Simulation summary

Q: What does BEEF-vdW give for Cu2ScSi2 [I4/mmm]?
A: The ΔEf is -0.45 eV per atom.

Task: estimate the DFT (r2SCAN) result for BeLi2O2 [I-42d].
Answer: ΔEf -2.39 eV per atom

Q: What does HSE06+D3 give for TlOBr [Pmmn]?
A: The ΔEf is -0.61 eV per atom.

Q: What does DFT (r2SCAN) give for GaHf2N3 [R-3m]?
A: The ΔEf is -1.36 eV per atom.

Q: What does DFT (r2SCAN) give for AlO2Tl [R32]?
A: The ΔEf is -2.33 eV per atom.

Task: estimate the DFT (r2SCAN) result for HfAuGa [P-6m2].
Answer: ΔEf -0.57 eV per atom

Task: estimate the DFT-PBE result for BaIn4Y3 [P4/mmm].
Answer: ΔEf -0.48 eV per atom

Task: estimate the DFT (r2SCAN) result for O5TeTlV [Pna21].
Answer: ΔEf -1.72 eV per atom

Task: estimate the optB86b-vdW result for Li2O3Se [C2/m].
Answer: ΔEf -1.68 eV per atom
Measurements on Li2O3Se (phase not stated) find a formation enthalpy of -1031.8 kJ/mol (298 K, solution calorimetry).

Task: estimate the DFT (r2SCAN) result for strontium thioaluminate [P21/c].
Answer: ΔEf -1.63 eV per atom

Task: estimate the DFT (LDA) result for TiNb3S6 [P6322].
Answer: ΔEf -1.42 eV per atom

Q: What does DFT (r2SCAN) give for AlO32Rh7V8 [C2/m]?
A: The ΔEf is -1.98 eV per atom.

Task: estimate the DFT (r2SCAN) result for Ga3Re [Cmcm].
Answer: ΔEf -0.06 eV per atom

Q: What does DFT-PBE give for BaZnGe [P-6m2] (no spin)?
A: The ΔEf is -0.50 eV per atom.

Task: estimate the DFT (r2SCAN) result for HPd4Y4 [Cm] (without spin polarization).
Answer: ΔEf -0.86 eV per atom

Q: What does DFT (r2SCAN) give for Pd2Si2Th [I4/mmm]?
A: The ΔEf is -0.96 eV per atom.

Task: estimate the DFT (r2SCAN) result for scandium oxide chloride [Pmmn].
Answer: ΔEf -3.27 eV per atom
As measured, it has a formation enthalpy of -957.3 kJ/mol (298 K).

Task: estimate the DFT (r2SCAN) result for P2ScTb [R-3m].
Answer: ΔEf -1.76 eV per atom

Q: What does r2SCAN+rVV10 give for MoRu2Zr [I4/mmm]?
A: The ΔEf is -0.10 eV per atom.

Task: estimate the r2SCAN+rVV10 result for CsKS2 [P63/mmc].
Answer: ΔEf -1.13 eV per atom

Task: estimate the DFT (r2SCAN) result for PdPrSn [P-62m].
Answer: ΔEf -0.95 eV per atom

Q: What does DFT (r2SCAN) give for GeO6SbSc [P321]?
A: The ΔEf is -2.28 eV per atom.

Q: What does DFT (r2SCAN) give for AcCuSn [P63/mmc]?
A: The ΔEf is -0.63 eV per atom.

Q: What does DFT (r2SCAN) give for AgAu2Th [Pmmn]?
A: The ΔEf is -0.56 eV per atom.

Q: What does vdW-DF-cx give for cesium hexabromotungstate(IV) [Fm-3m]?
A: The ΔEf is -1.14 eV per atom.
Measurements on it find a formation enthalpy of -1132 kJ/mol, or -1.304 eV/atom (single crystal, 298 K).

Task: estimate the r2SCAN+rVV10 result for Mg4O12Pb3Ti [R3].
Answer: ΔEf -2.17 eV per atom

Q: What does r2SCAN+rVV10 give for paraelectric lead bismuth niobate?
A: The ΔEf is -2.19 eV per atom.

Q: What does DFT-PBE give for InLaPt4 [F-43m]?
A: The ΔEf is -0.82 eV per atom.

Task: estimate the r2SCAN+rVV10 result for Br6SnTh [P-31c].
Answer: ΔEf -1.49 eV per atom

Task: estimate the r2SCAN+rVV10 result for LaCu2Ge2 [I4/mmm].
Answer: ΔEf -0.62 eV per atom

Task: estimate the DFT (r2SCAN) result for Bi2MoO6 [Aea2].
Answer: ΔEf -1.74 eV per atom

Q: What does r2SCAN+rVV10 give for AgSb2Te4 [R3m]?
A: The ΔEf is -0.04 eV per atom.